{"compound": "Fm-3m Pt(110) on R-3m SrCN2(01-12)", "method": "r²SCAN+rVV10", "minimum atom–atom distance between film and substrate [Å]": 2.10, "interfacial dipole shift [eV]": 2.17}
{"compound": "Ba3As2O8 (01-12) with a tantalum (110) overlayer", "method": "r²SCAN+rVV10", "minimum atom–atom distance between film and substrate [Å]": 2.11, "interfacial dipole shift [eV]": 2.76}
{"compound": "Fm-3m Rh(100) on P4/nmm BaZrN2(001)", "method": "r²SCAN+rVV10", "minimum atom–atom distance between film and substrate [Å]": 1.94, "interfacial dipole shift [eV]": 3.54}
{"compound": "RbNdS2 (10-14) with a TaIr3 (100) overlayer", "method": "r²SCAN+rVV10", "minimum atom–atom distance between film and substrate [Å]": 2.48, "interfacial dipole shift [eV]": 2.63}
{"compound": "monoclinic alumina (100) with a zirconium (0001) overlayer", "method": "r²SCAN+rVV10", "minimum atom–atom distance between film and substrate [Å]": 2.30, "interfacial dipole shift [eV]": 1.46}
{"compound": "titanium disilicide (010) (Cmcm) with a zirconium nitride (100) overlayer", "method": "r²SCAN+rVV10", "minimum atom–atom distance between film and substrate [Å]": 2.83}
{"compound": "Fm-3m Ag(110) on I-42d CuAlTe2(110)", "method": "r²SCAN+rVV10", "minimum atom–atom distance between film and substrate [Å]": 2.68, "interfacial dipole shift [eV]": -0.534}
{"compound": "Pm-3m TmIn3(111) on P63/mmc BN(0001)", "method": "r²SCAN+rVV10", "minimum atom–atom distance between film and substrate [Å]": 3.66, "interfacial dipole shift [eV]": 0.598}
{"compound": "silicon (111) with a lead bromide (100) overlayer, lattice match 2", "method": "r²SCAN+rVV10", "minimum atom–atom distance between film and substrate [Å]": 2.28}
{"compound": "neodymium scandate (101) with a gold (100) overlayer, lattice match 3", "method": "r²SCAN+rVV10", "minimum atom–atom distance between film and substrate [Å]": 2.25, "interfacial dipole shift [eV]": 1.60}
{"compound": "P4/mmm TiAl(101) on I4122 CdAs2(110)", "method": "r²SCAN+rVV10", "minimum atom–atom distance between film and substrate [Å]": 2.44, "interfacial dipole shift [eV]": 0.788}
{"compound": "cubic carbon (111) with a calcium orthostannate (010) overlayer", "method": "r²SCAN+rVV10", "minimum atom–atom distance between film and substrate [Å]": 1.39}